the reaction Ru(C6H6)(chd)* → Ru(C6H6)* + chd* on Ru(10-15) precovered with 1.2 chd per nm², 1.69 nm² cell, chd: 1,3-cyclohexadiene by harmonic transition-state theory on r2SCAN+rVV10//rev-vdW-DF2 (remark: the same calculation in rev-vdW-DF2 missed its lab check on clean surfaces' barriers; DFT didn't follow the whole path; may be too fast, as any rise to the separated fragments isn't counted) => log10(reaction probability per collision from the gas) at 300 °C, site blocking by the layer ignored 0.0
reaction MoH2(EtCp)2* → MoH2(cyclo[C(CHCH3)CHCHCHCH])(EtCp)* + H* on Mo(110) precovered with 1.7 (EtCp) per nm², surface cell area 1.75 nm² by harmonic transition-state theory on RPBE//rev-vdW-DF2 (remark: may be too fast, as any rise to the separated fragments isn't counted) => log10(reaction probability per collision from the gas) at 300 °C, site blocking by the layer ignored -10.3
reaction Rh(EtCp)(chd)* → Rh(cyclo[CH2CHCHCHCHCH])(EtCp)* + H* on Rh(211) precovered with 7.9 NH per nm², 1.78 nm² cell, chd: 1,3-cyclohexadiene by harmonic transition-state theory on RPBE//rev-vdW-DF2 (remark: may be too fast, as any rise to the separated fragments isn't counted) => log10(reaction probability per collision from the gas) at 300 °C, site blocking by the layer ignored -24.2